NH3* dissociation to NH2* + H* on NH/Mo(321) with 14.4 NH species/nm², 1.11 nm² surface supercell
functional: harmonic transition-state theory on RPBE//rev-vdW-DF2
remark: the search may have missed a lower arrangement of the layer; any barrier to entering the layer is left out
log10 γ (reaction probability per gas-phase collision with the surface, no blocking by the layer, 300 °C): -7.1

reaction HCOOH* → HCO* + OH* on Ru(0001) precovered with 3.1 Me-amd per nm², 1.59 nm² cell, Me-amd: N,N'-dimethylacetamidinate
functional: harmonic transition-state theory on rev-vdW-DF2
remark: this method missed its lab check on clean surfaces' barriers; any barrier to entering the layer is left out
log10 γ (reaction probability per gas-phase collision with the surface, no blocking by the layer, 300 °C): -5.0

Ir(acac)(CO)2* → Ir(acac)(CO)* + CO* on Ir(211) with 7.7 NH nm⁻² preadsorbed, 1.82 nm² cell, acac: acetylacetonate
functional: harmonic transition-state theory on r2SCAN+rVV10//rev-vdW-DF2
remark: the same calculation in rev-vdW-DF2 missed its lab check on clean surfaces' barriers; the barrier may be far too high, as the path may not begin at the reactant's lowest pose; the surface itself rearranges; the layer rearranges into a higher form than its reference, and a lower one may exist; may be too fast, as any rise to the separated fragments isn't counted
log10 γ (reaction probability per gas-phase collision with the surface, no blocking by the layer, 300 °C): 0.0

the reaction Rh(C2H4)2(acac)* → Rh(C2H4)(acac)* + C2H4* on Rh(111) precovered with 10.2 Si per nm², 1.57 nm² cell, acac: acetylacetonate
functional: harmonic transition-state theory on optB88-vdW//rev-vdW-DF2
remark: the same calculation in rev-vdW-DF2 missed its lab check on clean surfaces' barriers; no saddle was found on the path; may be too fast, as any rise to the separated fragments isn't counted; further bonds break past the saddle
log10 of the reactive sticking coefficient at 300 °C: 0.0

reaction Cu(P(CH3)3)(Cp)* → Cu(cyclo[CCHCHCHCH])(P(CH3)3)* + H* on Al-terminated θ-CuAl2(001) precovered with 6.6 CH3 per nm², 1.83 nm² surface supercell
functional: harmonic transition-state theory on rev-vdW-DF2
remark: this method missed its lab check on clean surfaces' barriers; the layer rearranges into a higher form than its reference, and a lower one may exist; may be too fast, as any rise to the separated fragments isn't counted
log10 γ (reaction probability per gas-phase collision with the surface, no blocking by the layer, 300 °C): -8.9